Simulation summary

Task: estimate the r2SCAN meta-GGA result for Cr₃AsN (space group I4/mcm).
Answer: shear modulus 97 GPa and Young's modulus 240 GPa

Q: What does r2SCAN meta-GGA give for the (011̄2) surface of Ti₅Si₂C₃ MAX phase?
A: The surface energy is 2.0 J/m2.

Q: What does r2SCAN meta-GGA give for perovskite Sc₃AlN?
A: The magnetic moment is 0.0 μB/atom.

Task: estimate the PBEsol+DMFT at 600 K with a fixed double counting, paramagnetic result for NbCrGe (space group P-62m).
Answer: paramagnet's gap by DMFT 0.0 eV, mass enhancement by DMFT 2.80, electronic heat capacity coefficient γ by DMFT, per formula unit 22.2 mJ/(mol K²), largest instantaneous local moment along one axis by DMFT 2.60 μB and paramagnet's largest lasting local moment along one axis by DMFT 1.60 μB

Q: What does r2SCAN meta-GGA give for Ca₄NiCo₃Si₈O₂₄ (space group P1)?
A: The density is 3.78 g/cm³, the energy above competing phases is 10 meV/atom and the cohesive energy is 6.09 eV/atom.

Q: What does HSE06 hybrid DFT give for β-Na₃AlF₆ (space group Immm)?
A: The calculated band gap is 8.3 eV.

Task: estimate the HSE06 hybrid DFT result for KCr₃O₈ (space group C2/m).
Answer: calculated least direct gap 3.38 eV, density 2.91 g/cm³ and energy above competing phases 5 meV/atom

Task: estimate the DFT (PBEsol) result for SmNiGa₄ (space group Cmcm).
Answer: shear modulus 52 GPa and Young's modulus 132 GPa

Q: What does a second structure type give for RbZnBi (space group P6₃/mmc) (type: half-Heusler)?
A: The change of volume to the half-Heusler form is -10.6 % and the calculated change of the functional's gap to the half-Heusler form is 0.00 eV.

Q: What does r2SCAN meta-GGA give for Mn₂Fe₃Al (space group Cmmm)?
A: The largest atomic moment is 3.22 μB, the magnetisation is 0.00 T, the size of the spin polarisation at Fermi level is 0.00 % and the lead of parallel spins over the best other order is -65 meV per magnetic atom.

Task: estimate the r²SCAN+DMFT at 600 K with a fixed double counting, paramagnetic result for TaV5C3 (space group C2/m).
Answer: paramagnet's gap by DMFT 0.0 eV, mass enhancement by DMFT 1.23, electronic heat capacity coefficient γ by DMFT, per formula unit 16.1 mJ/(mol K²), largest instantaneous local moment along one axis by DMFT 1.80 μB and paramagnet's largest lasting local moment along one axis by DMFT 0.15 μB

Q: What does r²SCAN+rVV10 give for 1T-GeS₂?
A: The density is 3.82 g/cm³, the energy above competing phases is 114 meV/atom and the cohesive energy is 3.69 eV/atom.
In experiments on GeS2 (phase not stated), the density is 2.94 g/cm³ (287 K) and the cohesive energy is 3.63 eV per atom (heats of formation).

Task: estimate the r²SCAN+rVV10 result for ScZn₃ (space group P6₃/mmc).
Answer: volume 16 Å³/atom

Task: estimate the r2SCAN meta-GGA result for the (112) surface of BaCaPb (space group Pnma).
Answer: surface energy 0.6 J/m2

Task: estimate the G₀W₀@r²SCAN result for HoAlO3 (space group Pnma) (remark: 4f levels left out).
Answer: excess of the least direct gap over the band gap by G0W0 from r2SCAN 0.04 eV

Q: What does PBEsol+DMFT at 600 K, paramagnetic give for 12R-Rb₂LiFeF₆?
A: The largest instantaneous local moment along one axis by DMFT is 4.84 μB and the paramagnet's largest lasting local moment along one axis by DMFT is 4.82 μB.

Q: What does r²SCAN+U+rVV10 give for SrCeV2O8 (space group I-4m2)?
A: The volume is 14 Å³/atom.

Task: estimate the r2SCAN meta-GGA result for V₃N₂ (space group Pmn2₁).
Answer: density 6.18 g/cm³, energy above competing phases 79 meV/atom, cohesive energy 5.84 eV/atom and states at Fermi level 0.50 per eV per atom

Q: What does r2SCAN meta-GGA give for tetragonal Ruddlesden-Popper Sr₃Hf₂O₇?
A: The magnetic moment is 0.0 μB/atom.

Q: What does r2SCAN meta-GGA give for Ti₃MoN₄ (space group Pm3̄m)?
A: The shear modulus is 167 GPa and the Young's modulus is 425 GPa.

Q: What does r²SCAN+rVV10 give for AgZn₂AlTe₄ (space group I4̄2m)?
A: The magnetic moment is 0.0 μB/atom.

Task: estimate the mBJ result for TiCoRuAl (space group F4̄3m).
Answer: calculated excess of the least direct gap over the band gap in mBJ 0.00 eV

Task: estimate the r2SCAN meta-GGA result for LiAu₃In (space group Cm).
Answer: density 13.60 g/cm³, energy above competing phases 9 meV/atom, cohesive energy 3.22 eV/atom and states at Fermi level 0.25 per eV per atom

Task: estimate the r2SCAN meta-GGA result for Zr₃V₃C (space group Fd3̄m).
Answer: tensile strain at the peak stress 28 % and ideal tensile strength along a cube axis 27.3 GPa